DFT results

transition-state theory on optB88-vdW//r2SCAN+rVV10 run on clean TiN(100), reaction MoCl5 → MoCl4* + Cl* at a full inhibitor layer of phenylphosphonic acid (bound by PhPO3H2 → PC6H6O3* + ½ H2; 4.5 per nm²), supercell area 1.78 nm², p_gas = 10 Pa (remark: not checked against measurements; a product has no bond to the surface, and might desorb; each molecule is taken to wait as the bound ion; from a constrained structure, not a true saddle; the adsorbed precursor is ionized, so this holds only at about one per cell; the product can fall back, so it assumes a further step that takes 1 s; the top may be a constrained point on the way into the layer; with estimated vibrations) finished: log10 of the net rate per site in s⁻¹ at 250 °C, ignoring competing reactions = -5.3, log10 of the net rate per site in s⁻¹ at 400 °C, ignoring competing reactions = -3.9, log10 of the net rate per site in s⁻¹ at 550 °C, ignoring competing reactions = -5.8
transition-state theory on HSE06-D3(BJ)//r2SCAN+rVV10 run on amorphous HfO2 with no terminating surface groups, reaction Ru(tmm)(CO)3 → Ru(tmm)(CO)2* + CO (Ru(tmm)(CO)3 = tricarbonyl(trimethylenemethane)ruthenium), supercell area 1.19 nm², p_gas = 10 Pa (remark: r2SCAN+rVV10 missed its lab check on sticking probabilities; one patch of a glass that a learned potential made; the adsorbed molecule has a nearly broken bond) finished: log10 of the net rate per site in s⁻¹ at 150 °C, ignoring competing reactions = -4.4, log10 of the net rate per site in s⁻¹ at 250 °C, ignoring competing reactions = -3.6, log10 of the net rate per site in s⁻¹ at 350 °C, ignoring competing reactions = -3.2, log10 of the net rate per site in s⁻¹ at 450 °C, ignoring competing reactions = -2.8
transition-state theory on optB88-vdW//r2SCAN+rVV10 run on bare Cu(111) slab, reaction [C2H3O2]* + HfI4 → I* + [C2H3O2]HfI3* at a full inhibitor layer of acetic acid (bound by AcOH → C2H3O2* + ½ H2; 6.7 per nm²), supercell area 1.48 nm², p_gas = 10 Pa (remark: not checked against measurements; a product has no bond to the surface, and might desorb; from a constrained structure, not a true saddle; the top may be a constrained point on the way into the layer; with estimated vibrations) finished: log10 of the net rate per site in s⁻¹ at 150 °C, ignoring competing reactions = 0.7, log10 of the net rate per site in s⁻¹ at 250 °C, ignoring competing reactions = 0.3, log10 of the net rate per site in s⁻¹ at 350 °C, ignoring competing reactions = -0.5
transition-state theory on HSE06-D3(BJ)//r2SCAN+rVV10 run on amorphous SiO2 with 4.1 OH/nm², reaction C2F3O2* + H2 → CF3COOH + H* at a full inhibitor layer of CF3COOH (bound by CF3COOH + OH* → C2O2F3* + H2O; 3.4 per nm²), supercell area 1.45 nm², p_gas = 10 Pa (remark: r2SCAN+rVV10 missed its lab check on layers' densities and losses; one patch of a glass that a learned potential made; the loss may only thin the layer; the slab has a lower form) finished: log10 of the net rate per site in s⁻¹ at 150 °C, ignoring competing reactions = -19.9, log10 of the net rate per site in s⁻¹ at 250 °C, ignoring competing reactions = -15.7, log10 of the net rate per site in s⁻¹ at 350 °C, ignoring competing reactions = -12.9, log10 of the net rate per site in s⁻¹ at 450 °C, ignoring competing reactions = -10.9
transition-state theory on r2SCAN+rVV10 run on bare W(110), reaction C11H26NSi* + H2O → C11H27NOSi + H* at a full inhibitor layer of (dimethylamino)dimethyl(octyl)silane (bound by SiMe2(nOct)(NMe2) → SiC11H26N* + CH3*; 1.3 per nm²), 1.48 nm² cell, gas at 10 Pa (remark: this method missed its lab check on layers' densities and losses; crowded by its periodic images; the adsorbed and transition states count from slightly different forms of the surface; the loss may only thin the layer; the reference surface relaxed to a lower form) finished: log10 of the net rate per site in s⁻¹ at 150 °C, ignoring competing reactions = -10.6, log10 of the net rate per site in s⁻¹ at 250 °C, ignoring competing reactions = -8.4, log10 of the net rate per site in s⁻¹ at 350 °C, ignoring competing reactions = -6.8, log10 of the net rate per site in s⁻¹ at 450 °C, ignoring competing reactions = -5.7
transition-state theory on r2SCAN+rVV10 run on bare Ru(0001), reaction C3H8ClSi* → CH2* + C2H6ClSi* at a full inhibitor layer of chlorotrimethylsilane (bound by SiMe3Cl → SiC3H8Cl* + ½ H2; 2.5 per nm²), 1.57 nm² cell (remark: this method missed its lab check on layers' densities and losses; faster ways of decomposing weren't searched; some of the layer's molecules broke further as it was packed; the product can fall back, so it assumes a further step that takes 1 s; the products may lie far above their lowest places; with estimated vibrations) finished: log10 of the net rate per site in s⁻¹ at 150 °C, ignoring competing reactions = 3.0, log10 of the net rate per site in s⁻¹ at 250 °C, ignoring competing reactions = 2.2, log10 of the net rate per site in s⁻¹ at 350 °C, ignoring competing reactions = 1.7, log10 of the net rate per site in s⁻¹ at 450 °C, ignoring competing reactions = 1.3